First-principles data

## ThNiBeC (P4/nmm)
r2SCAN meta-GGA results
enthalpy of formation: -0.38 eV atom⁻¹

## Cs3Ni2Ru4As6 (Immm)
r2SCAN+rVV10 results
enthalpy of formation: -0.55 eV atom⁻¹

## 4H-tin diselenide
optB86b-vdW results
enthalpy of formation: -0.34 eV atom⁻¹
experiment: SnSe2 (P-3m1): formation enthalpy = -0.4308 eV/atom (298 K)

## Pt6Pb2P (I4/mmm)
r2SCAN meta-GGA results
enthalpy of formation: -0.24 eV atom⁻¹

## Zr3Mo2Si3 (P63/mcm)
r2SCAN meta-GGA results
enthalpy of formation: -0.74 eV atom⁻¹

## CsYAu4 (P6/mmm)
r2SCAN meta-GGA results
enthalpy of formation: -0.59 eV atom⁻¹

## zinc silicate-II
r2SCAN meta-GGA results
enthalpy of formation: -2.25 eV atom⁻¹
experiment: Zn2SiO4 (willemite, R-3): formation enthalpy = -1645 kJ/mol (298 K)

## NiRhSb3Te (P21)
r2SCAN meta-GGA results
enthalpy of formation: -0.33 eV atom⁻¹

## SrPbGaF7 (C2/m)
r2SCAN meta-GGA results
enthalpy of formation: -3.23 eV atom⁻¹

## LaPt2 (P63/mmc)
r2SCAN meta-GGA results
enthalpy of formation: -1.08 eV atom⁻¹

## Pd3HgH (Pm-3m)
r2SCAN+rVV10 results
enthalpy of formation: -0.22 eV atom⁻¹

## WSiB (Cmcm)
r2SCAN meta-GGA results
enthalpy of formation: -0.10 eV atom⁻¹

## Sr3ErRhO6 (R-3c)
r2SCAN meta-GGA results
enthalpy of formation: -2.85 eV atom⁻¹

## LaPt3S4 (C2/m)
r2SCAN+rVV10 results
enthalpy of formation: -0.79 eV atom⁻¹

## Cs2Mg2(SO4)3 (P63)
r2SCAN meta-GGA results
enthalpy of formation: -2.07 eV atom⁻¹

## cubic antiperovskite K3OI
r2SCAN+rVV10 results
enthalpy of formation: -1.44 eV atom⁻¹

## Mo2O5Cl2 (C2)
r2SCAN+D4 results
enthalpy of formation: -1.81 eV atom⁻¹

## anyuiite (AuPb2)
DFT (PBE) results
enthalpy of formation: -0.09 eV atom⁻¹
experiment: formation enthalpy = -6.3 kJ/mol (tetragonal, 298 K)

## CeTh3 (Pm-3m)
DFT (PBE) results
enthalpy of formation: 0.00 eV atom⁻¹

## rubidium hydrosulfide (RbHS) (P21/m)
r2SCAN+rVV10 results
enthalpy of formation: -0.92 eV atom⁻¹
experiment: RbHS (R-3m): formation enthalpy = -62.4 kcal/mol, or -0.902 eV/atom (298 K)

## HgBe15S16 (I-43m)
r2SCAN meta-GGA results
enthalpy of formation: -1.14 eV atom⁻¹

## BiCdO2Br (Cmcm)
r2SCAN+rVV10 results
enthalpy of formation: -1.27 eV atom⁻¹

## ZrNi2Cu2Al8 (Fmmm)
r2SCAN meta-GGA results
enthalpy of formation: -0.47 eV atom⁻¹

## Te3I (R-3m)
rev-vdW-DF2 results
enthalpy of formation: 0.05 eV atom⁻¹